DFT results

Calculations on B6MgSc2 [#191] with vdW-DF-cx yield a N(E) within ~0.2 eV of EF of 0.233 states/eV per atom. With r²SCAN, we obtain for MoTi5(1 1 0) surface [#2] (5.3 Å thin film) a N(E) within ~0.2 eV of EF of 1.259 states/eV per atom. Calculations on Al4Ir2NiPt(1 1 0) surface [#99] (6.2 Å thin film) with r2SCAN+rVV10 yield a N(E) within ~0.2 eV of EF of 0.489 states/eV per atom. With r²SCAN, we obtain for SnV2(1 0 0) surface [#139] (4.8 Å thin film) a N(E) within ~0.2 eV of EF of 0.886 states/eV per atom. With r²SCAN, we obtain for AgGe2Ir [#31] a N(E) within ~0.2 eV of EF of 0.308 states/eV per atom. With r2SCAN+SOC, we obtain for Rh3Ti(1 1 1) surface [#221] (6.6 Å thin film) a N(E) within ~0.2 eV of EF of 1.159 states/eV per atom. Calculations on Au9Ti [#12] with HSEsol yield a N(E) within ~0.2 eV of EF of 0.338 states/eV per atom. With r2SCAN+rVV10, we obtain for the (10-10) surface of CoPdSb2 [P-3m1] (6.8 Å film) a N(E) within ~0.2 eV of EF of 0.773 states/eV per atom. With HSE, we obtain for a (001) film of Pt5Ni4 (about 8 Å thick ({210} on the underlying cubic axes)) a N(E) within ~0.2 eV of EF of 0.386 states/eV per atom, a spin polarization near the Fermi level of -27.78 % and a maximum local spin moment of 1.325 μB. With HSE, we obtain for EuHg(1 1 0) surface [#221] (10.7 Å thin film) (remark: doubtful) a N(E) within ~0.2 eV of EF of 0.636 states/eV per atom. With r²SCAN, we obtain for the (010) surface of RbO3 [P21/c] (8.5 Å film) a N(E) within ~0.2 eV of EF of 0.683 states/eV per atom. Calculations on the (10-10) surface of YNi2Ga [P63/mmc] (10.6 Å film) with GGA-PBEsol (remark: doubtful) yield a N(E) within ~0.2 eV of EF of 0.724 states/eV per atom. With GGA-PBEsol, we obtain for AuBi4Pd2(10-11) surface [#166] (3.9 Å thin film) a N(E) within ~0.2 eV of EF of 0.166 states/eV per atom. With HSE, we obtain for AsIn2P(1 1 0) surface [#123] (5.6 Å thin film) (remark: doubtful) a N(E) within ~0.2 eV of EF of 0.424 states/eV per atom. With r²SCAN, we obtain for the (001) surface of ZrMoSi [Pnma] (16.3 Å film) a N(E) within ~0.2 eV of EF of 0.542 states/eV per atom. Calculations on Ru5SiTi4(1 0 1) surface [#123] (11.9 Å thin film) with r2SCAN+SOC yield a N(E) within ~0.2 eV of EF of 0.379 states/eV per atom. With SOGGA, we obtain for a thin (110)-oriented layer of AlTaTiW (thickness ~12 Å, Ag replacing the outermost Al atoms) a N(E) within ~0.2 eV of EF of 0.730 states/eV per atom. Calculations on the (110) surface of VSnO4 [I41md] (4.6 Å film) with GGA-PBEsol yield a N(E) within ~0.2 eV of EF of 0.216 states/eV per atom and a maximum local spin moment of 0.000 μB. Calculations on a thin (110)-oriented layer of CoLaP2Pd (thickness ≈ 8 Å, indexed as {100} in the underlying tetragonal cell, Ni substituted for the outermost Co) with r²SCAN yield a N(E) within ~0.2 eV of EF of 0.521 states/eV per atom. Calculations on Au3In3Sb(10-11) surface [#148] (13.2 Å thin film) with GGA-PBEsol yield a N(E) within ~0.2 eV of EF of 0.360 states/eV per atom. Calculations on Ca5Mg4Y(1 0 1) surface [#123] (11.4 Å thin film) with r²SCAN yield a N(E) within ~0.2 eV of EF of 1.093 states/eV per atom. With r²SCAN, we obtain for In5Se(0 1 0) surface [#8] (3.8 Å thin film) (remark: doubtful: the cells may differ in a second way, such as a distortion that only some of them made, so their differences needn't come from the stated change) a N(E) within ~0.2 eV of EF of 0.573 states/eV per atom. Calculations on a thin (110)-oriented layer of AlMnPt2 (thickness ~12 Å, In replacing the outermost Al atoms) with GGA-PBEsol yield a N(E) within ~0.2 eV of EF of 0.417 states/eV per atom, a spin polarization near the Fermi level of -10.63 % and a maximum local spin moment of 4.130 μB. With HSE, we obtain for FeIr4Ru(1 1 0) surface [#47] (6.5 Å thin film) a N(E) within ~0.2 eV of EF of 0.643 states/eV per atom, a spin polarization near the Fermi level of 1.00 % and a maximum local spin moment of 3.522 μB.